Calculated properties

Task: estimate the PET-OMat-S (machine-learned potential) result for ScHfZnIn in P4mm.
Answer: elastic constant C44 61.74 GPa, Poisson's ratio (Hill average) 0.331, longitudinal speed of sound in a polycrystal 3.908 km/s, transverse speed of sound in a polycrystal 1.963 km/s and elastic Debye temperature 240.5 K

Q: What does PET-OMat-S (machine-learned potential) give for tetragonal TiIr₅P in P4/mmm?
A: The elastic constant C44 is 121.5 GPa, the Poisson's ratio (Hill average) is 0.294, the longitudinal speed of sound in a polycrystal is 5.085 km/s, the transverse speed of sound in a polycrystal is 2.747 km/s and the elastic Debye temperature is 373.1 K.

Task: estimate the DFT-PBEsol result for trigonal CsNaAg₂Se₂ in P-3m1.
Answer: elastic constant C44 15.23 GPa, Poisson's ratio (Hill average) 0.298, longitudinal speed of sound in a polycrystal 3.122 km/s, transverse speed of sound in a polycrystal 1.674 km/s and elastic Debye temperature 188.0 K

Task: estimate the PET-MAD-S 1.6 (machine-learned potential) result for rhombohedral Sc₂BiSe in R-3m.
Answer: elastic constant C44 54.31 GPa, Poisson's ratio (Hill average) 0.247, longitudinal speed of sound in a polycrystal 4.135 km/s, transverse speed of sound in a polycrystal 2.397 km/s and elastic Debye temperature 276.6 K

Task: estimate the MACE-MPA-0 (machine-learned potential) result for tetragonal Sc₂HfAlC in P4/mmm.
Answer: elastic constant C44 91.57 GPa, Poisson's ratio (Hill average) 0.194, longitudinal speed of sound in a polycrystal 6.364 km/s, transverse speed of sound in a polycrystal 3.922 km/s and elastic Debye temperature 492.6 K

Q: What does SevenNet-0 (machine-learned potential) give for rhombohedral Mo₃Nb₃Pt₂ in R32?
A: The elastic constant C44 is 58.41 GPa, the Poisson's ratio (Hill average) is 0.415, the longitudinal speed of sound in a polycrystal is 4.902 km/s, the transverse speed of sound in a polycrystal is 1.867 km/s and the elastic Debye temperature is 246.6 K.

Task: estimate the MACE-MPA-0 (machine-learned potential) result for tetragonal SrCuAlSi₂ in I-4m2.
Answer: elastic constant C44 49.18 GPa, Poisson's ratio (Hill average) 0.254, longitudinal speed of sound in a polycrystal 5.590 km/s, transverse speed of sound in a polycrystal 3.211 km/s and elastic Debye temperature 401.4 K

Task: estimate the DFT-PBEsol result for cubic LiZrPdAl in F-43m.
Answer: elastic constant C44 96.69 GPa, Poisson's ratio (Hill average) 0.259, longitudinal speed of sound in a polycrystal 5.935 km/s, transverse speed of sound in a polycrystal 3.386 km/s and elastic Debye temperature 448.3 K

Task: estimate the PET-OMAD-S (machine-learned potential) result for tetragonal BAl₂P₂As in I-4m2.
Answer: elastic constant C44 57.91 GPa, Poisson's ratio (Hill average) 0.284, Vickers hardness (empirical estimate) 7.305 GPa, longitudinal speed of sound in a polycrystal 7.166 km/s, transverse speed of sound in a polycrystal 3.938 km/s and elastic Debye temperature 499.7 K

Q: What does MACE-MPA-0 (machine-learned potential) give for tetragonal MgGa₂Zn₂ in I4/mmm?
A: The elastic constant C44 is 12.23 GPa, the Poisson's ratio (Hill average) is 0.402, the longitudinal speed of sound in a polycrystal is 3.468 km/s, the transverse speed of sound in a polycrystal is 1.407 km/s and the elastic Debye temperature is 180.0 K.

Task: estimate the DFT-r2SCAN result for Rb2NiBr5 in I4mm.
Answer: elastic constant C44 6.68 GPa, largest spin moment on one atom 0.918 μB, Poisson's ratio (Hill average) 0.315, longitudinal speed of sound in a polycrystal 2.337 km/s, transverse speed of sound in a polycrystal 1.215 km/s and elastic Debye temperature 124.5 K

Q: What does SevenNet-0 (machine-learned potential) give for rhombohedral CaAl₂P₂ in R-3m?
A: The elastic constant C44 is 28.27 GPa, the Poisson's ratio (Hill average) is 0.306, the longitudinal speed of sound in a polycrystal is 7.046 km/s, the transverse speed of sound in a polycrystal is 3.722 km/s and the elastic Debye temperature is 444.7 K.

Task: estimate the DFT-r2SCAN result for rhombohedral PbCrF₆ in R-3.
Answer: elastic constant C44 21.03 GPa, largest spin moment on one atom 1.723 μB, Poisson's ratio (Hill average) 0.287, longitudinal speed of sound in a polycrystal 2.351 km/s, transverse speed of sound in a polycrystal 1.285 km/s and elastic Debye temperature 173.7 K

Q: What does PET-OMAD-S (machine-learned potential) give for TiSi2C3 in P3m1?
A: The elastic constant C44 is 43.72 GPa and the Poisson's ratio (Hill average) is 0.302.

Task: estimate the PET-OMat-S+D3(BJ) (machine-learned potential) result for Ba5Se4Te in I4/m.
Answer: elastic constant C44 13.37 GPa, Poisson's ratio (Hill average) 0.263, longitudinal speed of sound in a polycrystal 3.566 km/s, transverse speed of sound in a polycrystal 2.022 km/s and elastic Debye temperature 200.2 K

Task: estimate the MACE-MPA-0+D3(BJ) (machine-learned potential) result for CsRb2ReO4 in I-4.
Answer: elastic constant C44 9.26 GPa, Poisson's ratio (Hill average) 0.343, longitudinal speed of sound in a polycrystal 3.088 km/s, transverse speed of sound in a polycrystal 1.510 km/s and elastic Debye temperature 180.2 K

Q: What does SevenNet-l3i5 (machine-learned potential) give for L10 TaIr?
A: The elastic constant C44 is 84.30 GPa, the Poisson's ratio (Hill average) is 0.399, the longitudinal speed of sound in a polycrystal is 4.389 km/s, the transverse speed of sound in a polycrystal is 1.799 km/s and the elastic Debye temperature is 239.8 K.

Task: estimate the PET-MAD-S 1.6 (machine-learned potential) result for rhombohedral BaSrRhGe in R3m.
Answer: elastic constant C44 2.20 GPa and Poisson's ratio (Hill average) 0.353

Q: What does PET-OMAD-S (machine-learned potential) give for tetragonal TaSiBi in P4/nmm?
A: The elastic constant C44 is 97.07 GPa, the Poisson's ratio (Hill average) is 0.253, the longitudinal speed of sound in a polycrystal is 4.233 km/s, the transverse speed of sound in a polycrystal is 2.435 km/s and the elastic Debye temperature is 300.6 K.

Task: estimate the SevenNet-0 (machine-learned potential) result for trigonal Pt₂Zn₂Ga in P-3m1.
Answer: elastic constant C44 14.45 GPa, Poisson's ratio (Hill average) 0.416, longitudinal speed of sound in a polycrystal 3.563 km/s, transverse speed of sound in a polycrystal 1.347 km/s and elastic Debye temperature 178.0 K

Q: What does PET-MAD-S 1.6 (machine-learned potential) give for Be4HgS5 in R3m?
A: The elastic constant C44 is 44.71 GPa, the Poisson's ratio (Hill average) is 0.251, the longitudinal speed of sound in a polycrystal is 6.066 km/s, the transverse speed of sound in a polycrystal is 3.497 km/s and the elastic Debye temperature is 455.6 K.

Task: estimate the PET-OMat-S (machine-learned potential) result for trigonal In₂AlNSb₂ in P3m1.
Answer: elastic constant C44 16.48 GPa, Poisson's ratio (Hill average) 0.360, longitudinal speed of sound in a polycrystal 3.508 km/s, transverse speed of sound in a polycrystal 1.639 km/s and elastic Debye temperature 183.8 K

Q: What does PET-MAD-S 1.6 (machine-learned potential) give for hexagonal MgZnSn in P6₃mc?
A: The elastic constant C44 is 21.12 GPa, the Poisson's ratio (Hill average) is 0.306, the longitudinal speed of sound in a polycrystal is 3.985 km/s, the transverse speed of sound in a polycrystal is 2.108 km/s and the elastic Debye temperature is 254.2 K.

Q: What does PBEsol+D3 give for cubic Ba₂AuP in Fm-3m?
A: The elastic constant C44 is 23.22 GPa, the Poisson's ratio (Hill average) is 0.258, the longitudinal speed of sound in a polycrystal is 3.328 km/s, the transverse speed of sound in a polycrystal is 1.900 km/s and the elastic Debye temperature is 205.1 K.

Task: estimate the PET-MAD-S 1.6 (machine-learned potential) result for tetragonal Mg₃Zn₂Se₅ in I-4m2.
Answer: elastic constant C44 28.20 GPa, Poisson's ratio (Hill average) 0.320, longitudinal speed of sound in a polycrystal 4.486 km/s, transverse speed of sound in a polycrystal 2.310 km/s and elastic Debye temperature 263.9 K

Q: What does PET-MAD-S 1.6 (machine-learned potential) give for tetragonal Rb₂AsCl₅ in I4mm?
A: The elastic constant C44 is 9.10 GPa, the Poisson's ratio (Hill average) is 0.233, the longitudinal speed of sound in a polycrystal is 3.091 km/s, the transverse speed of sound in a polycrystal is 1.824 km/s and the elastic Debye temperature is 191.2 K.

Q: What does MACE-MPA-0 (machine-learned potential) give for tetragonal RhCo₂Sn in P4/mmm?
A: The elastic constant C44 is 96.21 GPa, the Poisson's ratio (Hill average) is 0.335, the longitudinal speed of sound in a polycrystal is 4.965 km/s, the transverse speed of sound in a polycrystal is 2.476 km/s and the elastic Debye temperature is 343.4 K.

Q: What does GFN1-xTB (tight binding) give for tetragonal In₄PAs₃ in I-42m?
A: The elastic constant C44 is 21.23 GPa, the Poisson's ratio (Hill average) is 0.367, the Vickers hardness (empirical estimate) is 2.471 GPa, the longitudinal speed of sound in a polycrystal is 3.809 km/s, the transverse speed of sound in a polycrystal is 1.746 km/s and the elastic Debye temperature is 193.7 K.

Q: What does PET-OMAD-S (machine-learned potential) give for tetragonal ZrInZn₂ in P4/mmm?
A: The elastic constant C44 is 66.66 GPa, the Poisson's ratio (Hill average) is 0.262, the longitudinal speed of sound in a polycrystal is 4.618 km/s, the transverse speed of sound in a polycrystal is 2.621 km/s and the elastic Debye temperature is 333.1 K.

Task: estimate the SevenNet-l3i5 (machine-learned potential) result for tetragonal Ti₄Mn in I4/m.
Answer: elastic constant C44 2.41 GPa, Poisson's ratio (Hill average) 0.460, longitudinal speed of sound in a polycrystal 5.041 km/s, transverse speed of sound in a polycrystal 1.380 km/s and elastic Debye temperature 187.8 K

Task: estimate the PET-OMAD-S (machine-learned potential) result for SrAl2Te4 in P4/nbm.
Answer: elastic constant C44 17.80 GPa, Poisson's ratio (Hill average) 0.235, longitudinal speed of sound in a polycrystal 3.144 km/s, transverse speed of sound in a polycrystal 1.851 km/s and elastic Debye temperature 192.6 K

Q: What does SevenNet-0 (machine-learned potential) give for La5TiIn2N2 in I4/mmm?
A: The elastic constant C44 is 19.83 GPa, the Poisson's ratio (Hill average) is 0.344, the longitudinal speed of sound in a polycrystal is 3.867 km/s, the transverse speed of sound in a polycrystal is 1.886 km/s and the elastic Debye temperature is 216.7 K.